Simulation summary

amorphous Si3N4 with 4.3 NH2 and 4.3 NH per nm², reaction [C4H10N]H* + RuO4 → [C4H10N]ORuO2(OH)* at a full inhibitor layer of butylamine (bound by BuNH2 → C4H11N*; 1.7 per nm²), 1.16 nm² cell, gas at 10 Pa / transition-state theory on optB88-vdW//r2SCAN+rVV10 (remark: not checked against measurements; its edge-sharing tetrahedra may be unusually reactive; its electronic state is in doubt; one patch of a glass that a learned potential made; the adsorbed precursor is ionized, so this holds only at about one per cell; the slab has a lower form; with estimated vibrations) / log10 of the net turnover frequency in s⁻¹ at 150 °C, neglecting competing reactions 0.6 / log10 of the net turnover frequency in s⁻¹ at 250 °C, neglecting competing reactions 2.6 / log10 of the net turnover frequency in s⁻¹ at 350 °C, neglecting competing reactions 2.6
a-Al2O3 (7.2 OH/nm²), reaction [C4H4N]* + MoO2Cl2 → Cl* + [C4H4N]MoO2Cl at a full inhibitor layer of pyrrole (bound by pyrrole + OH* → C4H4N* + H2O; 2.7 per nm²), 1.11 nm² cell, gas at 10 Pa / transition-state theory on HSE06-D3(BJ)//r2SCAN+rVV10 (remark: not checked against measurements; one patch of a glass that a learned potential made; the slab has a lower form; with estimated vibrations) / log10 of the net turnover frequency in s⁻¹ at 250 °C, neglecting competing reactions -4.0 / log10 of the net turnover frequency in s⁻¹ at 400 °C, neglecting competing reactions -3.4 / log10 of the net turnover frequency in s⁻¹ at 550 °C, neglecting competing reactions -3.0
clean Cu(111), reaction CoCp2 → C10H9Co* + H* (by C-H scission; CoCp2 = bis(cyclopentadienyl)cobalt) at a full inhibitor layer of aniline (bound by aniline → C6H6N* + ½ H2; 5.4 per nm²), less one molecule per cell,, 1.48 nm² cell, gas at 10 Pa / transition-state theory on r2SCAN+rVV10 (remark: not checked against measurements; a higher saddle may lie on the way; an unconfirmed saddle; assumes that the H is carried off; with estimated vibrations) / log10 of the net turnover frequency in s⁻¹ at 150 °C, neglecting competing reactions -28.1 / log10 of the net turnover frequency in s⁻¹ at 250 °C, neglecting competing reactions -23.0 / log10 of the net turnover frequency in s⁻¹ at 350 °C, neglecting competing reactions -19.5
bare TiN(100), reaction Ru(dmbd)(CO)3 → Ru(dmbd)(CO)2* + CO* (Ru(dmbd)(CO)3 = tricarbonyl(2,3-dimethylbutadiene)ruthenium) at a full inhibitor layer of ethanol (bound by EtOH → C2H5O* + ½ H2; 6.7 per nm²), less one molecule per cell,, 1.78 nm² cell, gas at 10 Pa / transition-state theory on optB88-vdW//r2SCAN+rVV10 (remark: not checked against measurements; its electronic state is in doubt; the product can fall back, so it assumes a further step that takes 1 s; with estimated vibrations) / log10 of the net turnover frequency in s⁻¹ at 150 °C, neglecting competing reactions -18.5 / log10 of the net turnover frequency in s⁻¹ at 250 °C, neglecting competing reactions -18.1 / log10 of the net turnover frequency in s⁻¹ at 350 °C, neglecting competing reactions -17.8
a-HfO2 (6.7 OH/nm²), reaction C4H12NOSi* + H2 → C4H13NOSi + H* at a full inhibitor layer of bis(dimethylamino)dimethylsilane (bound by SiMe2(NMe2)2 + H* → SiC4H12N* + C2H7N; 1.7 per nm²), 1.19 nm² cell, gas at 10 Pa / transition-state theory on optB88-vdW//r2SCAN+rVV10 (remark: r2SCAN+rVV10 missed its lab check on layers' densities and losses; one patch of a glass that a learned potential made) / log10 of the net turnover frequency in s⁻¹ at 150 °C, neglecting competing reactions -23.3 / log10 of the net turnover frequency in s⁻¹ at 250 °C, neglecting competing reactions -17.2 / log10 of the net turnover frequency in s⁻¹ at 350 °C, neglecting competing reactions -13.1 / log10 of the net turnover frequency in s⁻¹ at 450 °C, neglecting competing reactions -10.2
bare Ru(0001), reaction HfCl4 → HfCl3* + Cl* at a full inhibitor layer of butanethiol (bound by BuSH → C4H9S* + ½ H2; 5.7 per nm²), 1.57 nm² cell, gas at 10 Pa / transition-state theory on rev-vdW-DF2//r2SCAN+rVV10 (remark: not checked against measurements; from a constrained structure, not a true saddle; the inhibitors move aside, over an unknown barrier; the product can fall back, so it assumes a further step that takes 1 s; the top may be a constrained point on the way into the layer; with estimated vibrations) / log10 of the net turnover frequency in s⁻¹ at 150 °C, neglecting competing reactions -28.0 / log10 of the net turnover frequency in s⁻¹ at 250 °C, neglecting competing reactions -25.2 / log10 of the net turnover frequency in s⁻¹ at 350 °C, neglecting competing reactions -23.2
methyl-functionalized amorphous SiO2 (model of SiOCH) with 2.8 Si-CH3/nm² and 1.4 OH/nm², reaction [C2H3O2]* + Ru(acac)3 → acac* + [C2H3O2]Ru(acac)2 (Ru(acac)3 = tris(acetylacetonato)ruthenium) at a full inhibitor layer of acetic acid (bound by AcOH + OH* → C2H3O2* + H2O; 0.7 per nm²), 1.45 nm² cell, gas at 10 Pa / transition-state theory on rev-vdW-DF2//r2SCAN+rVV10 (remark: not checked against measurements; a higher saddle may lie on the way; an unconfirmed saddle; crowded by its periodic images; one patch of a glass that a learned potential made; the by-product is still bonded; the slab may have a lower form; with estimated vibrations) / log10 of the net turnover frequency in s⁻¹ at 150 °C, neglecting competing reactions -24.2 / log10 of the net turnover frequency in s⁻¹ at 250 °C, neglecting competing reactions -20.6 / log10 of the net turnover frequency in s⁻¹ at 350 °C, neglecting competing reactions -18.0
a-Ta2O5 (4.7 OH/nm²), reaction O-H* + MoO2Cl2 → O-MoO2Cl* + HCl at a full inhibitor layer of bis(dimethylamino)dimethylsilane (bound by SiMe2(NMe2)2 + H* → SiC4H12N* + C2H7N; 3.1 per nm²), 1.27 nm² cell, gas at 10 Pa / transition-state theory on HSE06-D3(BJ)//r2SCAN+rVV10 (remark: not checked against measurements; an unconfirmed saddle; one patch of a glass that a learned potential made; the separated products may be too high; the slab has a lower form; with estimated vibrations) / log10 of the net turnover frequency in s⁻¹ at 250 °C, neglecting competing reactions -5.1 / log10 of the net turnover frequency in s⁻¹ at 400 °C, neglecting competing reactions -4.2 / log10 of the net turnover frequency in s⁻¹ at 550 °C, neglecting competing reactions -3.6